Calculated properties

According to transition-state theory on r²SCAN+rVV10, the reaction RuO2(OH)(μ-O)* + H2 → (RuO2(OH)(μ-O)·H2)* (with its H-H bond parted) on methylated amorphous SiO2 (a model of SiOCH), with 2.8 Si-CH3 and 1.4 OH per nm², carrying the product of C-H* + RuO4 → C-(RuO4·H)* (1.45 nm² cell, gas at 10 Pa) (remark: not checked against measurements; a higher saddle may lie on the way; a spin crossing wasn't calculated; one patch of a glass that a learned potential made; the path was followed in a higher electronic state; the slab may have a lower form; with estimated vibrations) has a log10 of net reaction events per site per second at 150 °C, disregarding competing reactions of -12.4, a log10 of net reaction events per site per second at 250 °C, disregarding competing reactions of -9.6, a log10 of net reaction events per site per second at 350 °C, disregarding competing reactions of -7.6 and a log10 of net reaction events per site per second at 450 °C, disregarding competing reactions of -6.2.
At the transition-state theory on ωB97M-V//r²SCAN+rVV10 level, the reaction N-H* + RuCpEt(CO)2 → N-RuEt(CO)2* + CpH (RuCpEt(CO)2 = dicarbonyl(cyclopentadienyl)(ethyl)ruthenium) at a full inhibitor layer of acetylacetone (enol) (bound by Hacac + NH2* → C5H7O2* + NH3; 3.4 per nm²), less one molecule per cell, on amorphous Si3N4 with 4.3 NH2 and 4.3 NH per nm² (1.16 nm² cell, gas at 10 Pa) (remark: not checked against measurements; an unconfirmed saddle; its edge-sharing tetrahedra may be unusually reactive; one patch of a glass that a learned potential made; the separated products may be too high; the slab has a lower form; with estimated vibrations) shows a log10 of net reaction events per site per second at 150 °C, disregarding competing reactions of -25.4, a log10 of net reaction events per site per second at 250 °C, disregarding competing reactions of -20.9 and a log10 of net reaction events per site per second at 350 °C, disregarding competing reactions of -17.8.
At the transition-state theory on optB88-vdW//r²SCAN+rVV10 level, the reaction [C2H5O]* + Ru(tmm)(CO)3 → [C2H5O]Ru(tmm)(CO)2* + CO (Ru(tmm)(CO)3 = tricarbonyl(trimethylenemethane)ruthenium) at a full inhibitor layer of ethanol (bound by EtOH + OH* → C2H5O* + H2O; 5.4 per nm²) on amorphous Al₂O₃ film surface with an areal OH density of 7.2/nm² (1.11 nm² cell, gas at 10 Pa) (remark: not checked against measurements; one patch of a glass that a learned potential made; the slab has a lower form; with estimated vibrations) shows a log10 of net reaction events per site per second at 150 °C, disregarding competing reactions of -17.5, a log10 of net reaction events per site per second at 250 °C, disregarding competing reactions of -14.4 and a log10 of net reaction events per site per second at 350 °C, disregarding competing reactions of -12.4.
At the transition-state theory on r²SCAN+rVV10 level, the reaction Mo(NtBu)2(NMe2)2 → Mo(NtBu)2(NMe2)* + NMe2* (Mo(NtBu)2(NMe2)2 = bis(tert-butylimido)bis(dimethylamido)molybdenum) at a full inhibitor layer of ethanol (bound by EtOH → C2H5O* + ½ H2; 5.9 per nm²) on bare Mo(110) surface (1.54 nm² cell, gas at 10 Pa) (remark: not checked against measurements; a product has no bond to the surface, and might desorb; an unconfirmed saddle; its electronic state is in doubt; the inhibitors move aside, over an unknown barrier; with estimated vibrations) shows a log10 of net reaction events per site per second at 150 °C, disregarding competing reactions of -33.2, a log10 of net reaction events per site per second at 250 °C, disregarding competing reactions of -28.3 and a log10 of net reaction events per site per second at 350 °C, disregarding competing reactions of -25.1.
According to transition-state theory on optB88-vdW//r²SCAN+rVV10, the reaction CoCp(CO)2 → CoCp(CO)2* (between the inhibitors; CoCp(CO)2 = dicarbonyl(cyclopentadienyl)cobalt) at a full inhibitor layer of (dimethylamino)trimethylsilane (bound by SiMe3(NMe2) → SiC5H14N* + ½ H2; 1.9 per nm²) on bare Ru(0001) surface (1.57 nm² cell, gas at 10 Pa) (remark: not checked against measurements; from a constrained structure, not a true saddle; its electronic state is in doubt; other bonds change too; the inhibitors move aside, over an unknown barrier; the top may be a constrained point on the way into the layer; with estimated vibrations) has a log10 of net reaction events per site per second at 150 °C, disregarding competing reactions of -7.3, a log10 of net reaction events per site per second at 250 °C, disregarding competing reactions of -6.1 and a log10 of net reaction events per site per second at 350 °C, disregarding competing reactions of -5.3.
According to transition-state theory on rev-vdW-DF2//r²SCAN+rVV10, the reaction Hf(NEtMe)4 → C12H31HfN4* + H* (by C-H scission; Hf(NEtMe)4 = tetrakis(ethylmethylamido)hafnium) at a full inhibitor layer of pyridine (bound by pyridine → C5H4N* + ½ H2; 4.7 per nm²) on bare W(110) surface (1.48 nm² cell, gas at 10 Pa) (remark: not checked against measurements; an unconfirmed saddle; assumes that the H is carried off; the inhibitors move aside, over an unknown barrier; with estimated vibrations) has a log10 of net reaction events per site per second at 150 °C, disregarding competing reactions of -24.6, a log10 of net reaction events per site per second at 250 °C, disregarding competing reactions of -21.3 and a log10 of net reaction events per site per second at 350 °C, disregarding competing reactions of -19.0.
At the transition-state theory on ωB97M-V//r²SCAN+rVV10 level, the reaction C4H7O2* + H* → nPrCOOH at a full inhibitor layer of butanoic acid (bound by nPrCOOH + OH* → C4H7O2* + H2O; 5.0 per nm²) on amorphous HfO₂ film surface with an areal OH density of 6.7/nm² (1.19 nm² cell) (remark: r2SCAN+rVV10 missed its lab check on layers' densities and losses; one patch of a glass that a learned potential made; the loss may only thin the layer) shows a log10 of net reaction events per site per second at 150 °C, disregarding competing reactions of -13.1, a log10 of net reaction events per site per second at 250 °C, disregarding competing reactions of -6.9, a log10 of net reaction events per site per second at 350 °C, disregarding competing reactions of -2.7 and a log10 of net reaction events per site per second at 450 °C, disregarding competing reactions of 0.3.
At the transition-state theory on r²SCAN+rVV10 level, the reaction MoF6 → MoF6* (between the inhibitors) at a full inhibitor layer of butanal (bound by butanal → C4H7O* + ½ H2; 5.6 per nm²), less one molecule per cell, on bare TiN(100) surface (1.78 nm² cell, gas at 10 Pa) (remark: not checked against measurements; a lower path may exist; from a constrained structure, not a true saddle; the top may be a constrained point on the way into the layer; with estimated vibrations) shows a log10 of net reaction events per site per second at 250 °C, disregarding competing reactions of -13.8, a log10 of net reaction events per site per second at 400 °C, disregarding competing reactions of -7.5 and a log10 of net reaction events per site per second at 550 °C, disregarding competing reactions of -3.4.
According to transition-state theory on r²SCAN+rVV10, the reaction SiMe2(NMe2)2 → SiMe2(NMe2)* + NMe2* (SiMe2(NMe2)2 = bis(dimethylamino)dimethylsilane) on bare Co(0001) surface (0.84 nm² cell, gas at 10 Pa) (remark: this method missed its lab check on sticking probabilities; crowded by its periodic images; the product can fall back, so it assumes a further step that takes 1 s; with estimated vibrations) has a log10 of net reaction events per site per second at 150 °C, disregarding competing reactions of 0.8, a log10 of net reaction events per site per second at 250 °C, disregarding competing reactions of -2.3, a log10 of net reaction events per site per second at 350 °C, disregarding competing reactions of -4.7 and a log10 of net reaction events per site per second at 450 °C, disregarding competing reactions of -6.4.
At the transition-state theory on r²SCAN+rVV10 level, the reaction CH3S* + H2 → MeSH + H* at a full inhibitor layer of methanethiol (bound by MeSH → CH3S* + ½ H2; 6.1 per nm²) on bare Cu(111) surface (1.48 nm² cell, gas at 10 Pa) (remark: this method missed its lab check on layers' densities and losses; a higher saddle may lie on the way) shows a log10 of net reaction events per site per second at 150 °C, disregarding competing reactions of -8.2, a log10 of net reaction events per site per second at 250 °C, disregarding competing reactions of -6.1, a log10 of net reaction events per site per second at 350 °C, disregarding competing reactions of -4.7 and a log10 of net reaction events per site per second at 450 °C, disregarding competing reactions of -3.7.
At the transition-state theory on HSE06-D3(BJ)//r²SCAN+rVV10 level, the reaction O-H* + MoCl5 → O-MoCl4* + HCl at a full inhibitor layer of bis(dimethylamino)dimethylsilane (bound by SiMe2(NMe2)2 + H* → SiC4H12N* + C2H7N; 3.1 per nm²), less one molecule per cell, on amorphous Ta₂O₅ film surface with an areal OH density of 4.7/nm² (1.27 nm² cell, gas at 10 Pa) (remark: not checked against measurements; an unconfirmed saddle; its electronic state is in doubt; one patch of a glass that a learned potential made; other bonds change too; the adsorbed precursor is ionized, so this holds only at about one per cell; the slab has a lower form; with estimated vibrations) shows a log10 of net reaction events per site per second at 250 °C, disregarding competing reactions of 4.1, a log10 of net reaction events per site per second at 400 °C, disregarding competing reactions of 3.6 and a log10 of net reaction events per site per second at 550 °C, disregarding competing reactions of 2.8.
At the transition-state theory on optB88-vdW//r²SCAN+rVV10 level, the reaction O-H* + Ru(tmm)(CO)3 → O-Ru(CO)3(tmm·H)* (Ru(tmm)(CO)3 = tricarbonyl(trimethylenemethane)ruthenium) at a full inhibitor layer of 3-hexyne (bound by hexyne + H* → C6H11*; 3.0 per nm²) on hydroxylated monoclinic ZrO₂ (1̄11) surface with a bridging OH density of 4.5 nm⁻² (1.33 nm² cell, gas at 10 Pa) (remark: not checked against measurements; a higher saddle may lie on the way; the product can fall back, so it assumes a further step that takes 1 s; with estimated vibrations) shows a log10 of net reaction events per site per second at 150 °C, disregarding competing reactions of -39.8, a log10 of net reaction events per site per second at 250 °C, disregarding competing reactions of -34.8 and a log10 of net reaction events per site per second at 350 °C, disregarding competing reactions of -31.3.
According to transition-state theory on ωB97M-V//r²SCAN+rVV10, the reaction O-H* + Ru(tmm)(CO)3 → O-Ru(CO)3(tmm·H)* (Ru(tmm)(CO)3 = tricarbonyl(trimethylenemethane)ruthenium) at a full inhibitor layer of (dimethylamino)trimethylsilane (bound by SiMe3(NMe2) + H* → SiC3H9* + C2H7N; 2.5 per nm²) on amorphous Si₂N₂O (1.7 NH₂/nm², 3.4 OH/nm², 3.4 NH/nm²) (1.18 nm² cell, gas at 10 Pa) (remark: not checked against measurements; from a constrained structure, not a true saddle; its edge-sharing tetrahedra may be unusually reactive; one patch of a glass that a learned potential made; the final products' energy is unknown; the slab has a lower form; with estimated vibrations) has a log10 of net reaction events per site per second at 150 °C, disregarding competing reactions of -40.1, a log10 of net reaction events per site per second at 250 °C, disregarding competing reactions of -32.6 and a log10 of net reaction events per site per second at 350 °C, disregarding competing reactions of -27.5.
At the transition-state theory on r²SCAN+rVV10 level, the reaction [C4H9S]* + Hf(NMe2)4 → NMe2* + [C4H9S]Hf(NMe2)3 (Hf(NMe2)4 = tetrakis(dimethylamido)hafnium) at a full inhibitor layer of butanethiol (bound by BuSH + OH* → C4H9S* + H2O; 2.7 per nm²) on amorphous TiO₂ film surface with an areal OH density of 4.1/nm² (1.46 nm² cell, gas at 10 Pa) (remark: not checked against measurements; no saddle was found; one patch of a glass that a learned potential made; the adsorbed product is only the whole precursor, with a bridging ligand; the products lie above the transition state; with estimated vibrations) shows a log10 of net reaction events per site per second at 150 °C, disregarding competing reactions of -1.0, a log10 of net reaction events per site per second at 250 °C, disregarding competing reactions of 2.2 and a log10 of net reaction events per site per second at 350 °C, disregarding competing reactions of 2.4.
At the transition-state theory on r²SCAN+rVV10 level, the reaction Ru(tmm)(CO)3 → Ru(tmm)(CO)2* + CO* (Ru(tmm)(CO)3 = tricarbonyl(trimethylenemethane)ruthenium) at a full inhibitor layer of acetylacetone (enol) (bound by Hacac → C5H7O2* + H*; 2.6 per nm²), less one molecule per cell, on clean (001) surface of C54-TiSi₂ (1.57 nm² cell, gas at 10 Pa) (remark: not checked against measurements; from a constrained structure, not a true saddle; other bonds change too; the inhibitors move aside, over an unknown barrier; the product can fall back, so it assumes a further step that takes 1 s; the slab has a lower form; with estimated vibrations) shows a log10 of net reaction events per site per second at 150 °C, disregarding competing reactions of 4.2, a log10 of net reaction events per site per second at 250 °C, disregarding competing reactions of 4.2 and a log10 of net reaction events per site per second at 350 °C, disregarding competing reactions of 2.8.
At the transition-state theory on rev-vdW-DF2//r²SCAN+rVV10 level, the reaction O-[C3H9Si]* + MoO2Cl2 → O-MoOCl2(O[C3H9Si])* at a full inhibitor layer of (dimethylamino)trimethylsilane (bound by SiMe3(NMe2) + H* → SiC3H9* + C2H7N; 3.4 per nm²), less one molecule per cell, on (OH + H)/Si(100)-(2×1) (1 OH and 1 H per dimer, all OH on the same side of the row) (1.18 nm² cell, gas at 10 Pa) (remark: not checked against measurements; the product can fall back, so it assumes a further step that takes 1 s; with estimated vibrations) shows a log10 of net reaction events per site per second at 250 °C, disregarding competing reactions of -9.3, a log10 of net reaction events per site per second at 400 °C, disregarding competing reactions of -10.0 and a log10 of net reaction events per site per second at 550 °C, disregarding competing reactions of -10.7.
At the transition-state theory on ωB97M-V//r²SCAN+rVV10 level, the reaction OH* + aniline → NHPh* + H2O on 4H-SiC(0001) surface with one OH group bonded to each topmost Si (0.98 nm² cell, gas at 10 Pa) (remark: r2SCAN+rVV10 missed its lab check on sticking probabilities; a higher saddle may lie on the way; an unconfirmed saddle; on the hexagonally stacked one of this polytype's two terraces; with estimated vibrations) shows a log10 of net reaction events per site per second at 150 °C, disregarding competing reactions of -34.3, a log10 of net reaction events per site per second at 250 °C, disregarding competing reactions of -27.8, a log10 of net reaction events per site per second at 350 °C, disregarding competing reactions of -23.4 and a log10 of net reaction events per site per second at 450 °C, disregarding competing reactions of -20.1.
According to transition-state theory on HSE06-D3(BJ)//r²SCAN+rVV10, the reaction O-H* + Ru(tmm)(CO)3 → O-Ru(CO)3(tmm·H)* (Ru(tmm)(CO)3 = tricarbonyl(trimethylenemethane)ruthenium) at a full inhibitor layer of 3-hexyne (bound by hexyne + H* → C6H11*; 2.7 per nm²), less one molecule per cell, on amorphous MoO₃, OH coverage 4.1 nm⁻² (native MoOx model) (1.46 nm² cell, gas at 10 Pa) (remark: not checked against measurements; a surface atom is drawn up, over an unknown barrier; an unconfirmed saddle; one patch of a glass that a learned potential made; the product can fall back, so it assumes a further step that takes 1 s; with estimated vibrations) has a log10 of net reaction events per site per second at 150 °C, disregarding competing reactions of -12.2, a log10 of net reaction events per site per second at 250 °C, disregarding competing reactions of -10.6 and a log10 of net reaction events per site per second at 350 °C, disregarding competing reactions of -10.9.
At the transition-state theory on ωB97M-V//r²SCAN+rVV10 level, the reaction MoO2Br2 → MoO2Br* + Br* on a-WO₃ with 4.1 OH/nm² (W native oxide model) (1.46 nm² cell, gas at 10 Pa) (remark: r2SCAN+rVV10 missed its lab check on sticking probabilities; a lower path may exist; a structure isn't fully relaxed; one patch of a glass that a learned potential made; the product can fall back, so it assumes a further step that takes 1 s; the saddle may be that of another motion; with estimated vibrations) shows a log10 of net reaction events per site per second at 150 °C, disregarding competing reactions of -7.6, a log10 of net reaction events per site per second at 250 °C, disregarding competing reactions of -8.9, a log10 of net reaction events per site per second at 350 °C, disregarding competing reactions of -9.8 and a log10 of net reaction events per site per second at 450 °C, disregarding competing reactions of -10.4.